Calculated properties

* Ag2LiRbBr4 in I222, orthorhombic: HSE calculated minimum direct band gap 3.68 eV, calculated energy gap including spin-orbit interaction 2.50 eV